Simulation summary

* cubic YCoGa₃ (Pm3̄m): r2SCAN imaginary part of the interband dielectric function at 3 eV 19, imaginary part of the interband dielectric function at 5 eV 9.2
* tetragonal NiRu₂Al₃ (P4/mmm): r2SCAN imaginary part of the interband dielectric function at 0.5 eV 57, imaginary part of the interband dielectric function at 0.75 eV 50, imaginary part of the interband dielectric function at 1 eV 19, imaginary part of the interband dielectric function at 1.25 eV 12, imaginary part of the interband dielectric function at 1.5 eV 10, imaginary part of the interband dielectric function at 2 eV 9.7
* monoclinic ZrPdPt₄ (C2/m): r2SCAN imaginary part of the interband dielectric function at 0.5 eV 93, imaginary part of the interband dielectric function at 0.75 eV 66, imaginary part of the interband dielectric function at 1 eV 58, imaginary part of the interband dielectric function at 1.25 eV 46, imaginary part of the interband dielectric function at 1.5 eV 31, imaginary part of the interband dielectric function at 2 eV 21
* orthorhombic Zr₃Co (Cmcm): r2SCAN imaginary part of the interband dielectric function at 0.5 eV 84, imaginary part of the interband dielectric function at 0.75 eV 69, imaginary part of the interband dielectric function at 1 eV 46, imaginary part of the interband dielectric function at 1.25 eV 38, imaginary part of the interband dielectric function at 1.5 eV 31, imaginary part of the interband dielectric function at 2 eV 26
* monoclinic Y₄Pt₂Zn₅ (P2/m): r2SCAN imaginary part of the interband dielectric function at 3 eV 8.7, imaginary part of the interband dielectric function at 5 eV 6.7
* tetragonal TiVAl₆ (P4/mmm): r2SCAN imaginary part of the interband dielectric function at 3 eV 18, imaginary part of the interband dielectric function at 5 eV 16
* tetragonal BaRhSn₅ (P4/mmm): r2SCAN imaginary part of the interband dielectric function at 0.5 eV 73, imaginary part of the interband dielectric function at 0.75 eV 64, imaginary part of the interband dielectric function at 1 eV 56, imaginary part of the interband dielectric function at 1.25 eV 39, imaginary part of the interband dielectric function at 1.5 eV 33, imaginary part of the interband dielectric function at 2 eV 26
* tetragonal Lu₂BiO₂ (I4/mmm): r2SCAN imaginary part of the interband dielectric function at 0.5 eV 19, imaginary part of the interband dielectric function at 0.75 eV 3.9, imaginary part of the interband dielectric function at 1 eV 1.5, imaginary part of the interband dielectric function at 1.25 eV 0.69, imaginary part of the interband dielectric function at 1.5 eV 0.36, imaginary part of the interband dielectric function at 2 eV 0.21
* orthorhombic Y₂Pd₂Ga (Immm): r2SCAN imaginary part of the interband dielectric function at 3 eV 6.4, imaginary part of the interband dielectric function at 5 eV 8.0
* hexagonal strontium digermanide (SrGe₂) (P6₃mc): r2SCAN imaginary part of the interband dielectric function at 3 eV 27, imaginary part of the interband dielectric function at 5 eV 9.5
* orthorhombic TiRh (Cmcm): r2SCAN imaginary part of the interband dielectric function at 3 eV 23, imaginary part of the interband dielectric function at 5 eV 12
* tetragonal SrIrAl₅ (P4/mmm): r2SCAN imaginary part of the interband dielectric function at 0.5 eV 31, imaginary part of the interband dielectric function at 0.75 eV 29, imaginary part of the interband dielectric function at 1 eV 26, imaginary part of the interband dielectric function at 1.25 eV 27, imaginary part of the interband dielectric function at 1.5 eV 24, imaginary part of the interband dielectric function at 2 eV 22
* hexagonal FeCo₅ (P6̄2m): r2SCAN imaginary part of the interband dielectric function at 0.5 eV 41, imaginary part of the interband dielectric function at 0.75 eV 27, imaginary part of the interband dielectric function at 1 eV 30, imaginary part of the interband dielectric function at 1.25 eV 25, imaginary part of the interband dielectric function at 1.5 eV 26, imaginary part of the interband dielectric function at 2 eV 33
* orthorhombic La₂Ru (Pnma): r2SCAN imaginary part of the interband dielectric function at 3 eV 17, imaginary part of the interband dielectric function at 5 eV 5.6
* HoRuB4 (Pbam): r2SCAN imaginary part of the interband dielectric function at 3 eV 14, imaginary part of the interband dielectric function at 5 eV 10
* trigonal BaLaCu₂Sb₂ (P3̄m1): r2SCAN+rVV10 imaginary part of the interband dielectric function at 0.5 eV 13, imaginary part of the interband dielectric function at 0.75 eV 5.5, imaginary part of the interband dielectric function at 1 eV 1.2, imaginary part of the interband dielectric function at 1.25 eV 2.4, imaginary part of the interband dielectric function at 1.5 eV 9.3, imaginary part of the interband dielectric function at 2 eV 21
* Sr4RhZn3 (Pmm2): r2SCAN imaginary part of the interband dielectric function at 3 eV 6.6, imaginary part of the interband dielectric function at 5 eV 2.9
* SrRhGa (Pnma): r2SCAN imaginary part of the interband dielectric function at 3 eV 9.0, imaginary part of the interband dielectric function at 5 eV 4.1
* tetragonal ordered Zr₀.₅Ti₀.₅Au₂ (P4/mmm): r2SCAN imaginary part of the interband dielectric function at 0.5 eV 21, imaginary part of the interband dielectric function at 0.75 eV 34, imaginary part of the interband dielectric function at 1 eV 32, imaginary part of the interband dielectric function at 1.25 eV 21, imaginary part of the interband dielectric function at 1.5 eV 23, imaginary part of the interband dielectric function at 2 eV 21
* orthorhombic ThRuHg (Cmcm): r2SCAN imaginary part of the interband dielectric function at 0.5 eV 80, imaginary part of the interband dielectric function at 0.75 eV 62, imaginary part of the interband dielectric function at 1 eV 55, imaginary part of the interband dielectric function at 1.25 eV 45, imaginary part of the interband dielectric function at 1.5 eV 31, imaginary part of the interband dielectric function at 2 eV 19
* monoclinic Mg₈Ni₂Rh (C2/m): r2SCAN imaginary part of the interband dielectric function at 3 eV 12, imaginary part of the interband dielectric function at 5 eV 3.7
* cubic ordered Zr₃In₀.₅Al₀.₅ (Pm3̄): r2SCAN imaginary part of the interband dielectric function at 0.5 eV 118, imaginary part of the interband dielectric function at 0.75 eV 66, imaginary part of the interband dielectric function at 1 eV 50, imaginary part of the interband dielectric function at 1.25 eV 43, imaginary part of the interband dielectric function at 1.5 eV 27, imaginary part of the interband dielectric function at 2 eV 23
* orthorhombic Ti₃Mo₃B₄ (Amm2): r2SCAN imaginary part of the interband dielectric function at 3 eV 19, imaginary part of the interband dielectric function at 5 eV 13
* hexagonal Sc₃As₂Te (P6₃/mmc): r2SCAN imaginary part of the interband dielectric function at 3 eV 13, imaginary part of the interband dielectric function at 5 eV 8.7
* BaRhBiSb (Cmcm): r2SCAN+rVV10 imaginary part of the interband dielectric function at 0.5 eV 57, imaginary part of the interband dielectric function at 0.75 eV 40, imaginary part of the interband dielectric function at 1 eV 24, imaginary part of the interband dielectric function at 1.25 eV 19, imaginary part of the interband dielectric function at 1.5 eV 17, imaginary part of the interband dielectric function at 2 eV 14
* monoclinic LaY₅Te₆ (C2/m): r2SCAN+rVV10 imaginary part of the interband dielectric function at 0.5 eV 16, imaginary part of the interband dielectric function at 0.75 eV 5.0, imaginary part of the interband dielectric function at 1 eV 3.0, imaginary part of the interband dielectric function at 1.25 eV 2.5, imaginary part of the interband dielectric function at 1.5 eV 2.7, imaginary part of the interband dielectric function at 2 eV 2.9
* cubic ordered Ba₀.₅Sr₀.₅B₆ (Fm3̄m): r2SCAN imaginary part of the interband dielectric function at 3 eV 5.8, imaginary part of the interband dielectric function at 5 eV 7.4
* CoCuSb2 (P-3m1): r2SCAN imaginary part of the interband dielectric function at 0.5 eV 48, imaginary part of the interband dielectric function at 0.75 eV 31, imaginary part of the interband dielectric function at 1 eV 27, imaginary part of the interband dielectric function at 1.25 eV 22, imaginary part of the interband dielectric function at 1.5 eV 25, imaginary part of the interband dielectric function at 2 eV 20
* NbTeSe (P3m1): r2SCAN+rVV10 imaginary part of the interband dielectric function at 3 eV 7.6, imaginary part of the interband dielectric function at 5 eV 10
* orthorhombic LaNi₅Cu₇ (Imm2): r2SCAN imaginary part of the interband dielectric function at 0.5 eV 97, imaginary part of the interband dielectric function at 0.75 eV 60, imaginary part of the interband dielectric function at 1 eV 40, imaginary part of the interband dielectric function at 1.25 eV 29, imaginary part of the interband dielectric function at 1.5 eV 24, imaginary part of the interband dielectric function at 2 eV 19
* BaNiRhAs2 (I-4m2): r2SCAN imaginary part of the interband dielectric function at 0.5 eV 41, imaginary part of the interband dielectric function at 0.75 eV 26, imaginary part of the interband dielectric function at 1 eV 16, imaginary part of the interband dielectric function at 1.25 eV 10, imaginary part of the interband dielectric function at 1.5 eV 8.3, imaginary part of the interband dielectric function at 2 eV 8.2
* monoclinic Ca₄PtAu (C2/c): r2SCAN imaginary part of the interband dielectric function at 0.5 eV 67, imaginary part of the interband dielectric function at 0.75 eV 51, imaginary part of the interband dielectric function at 1 eV 35, imaginary part of the interband dielectric function at 1.25 eV 23, imaginary part of the interband dielectric function at 1.5 eV 17, imaginary part of the interband dielectric function at 2 eV 8.8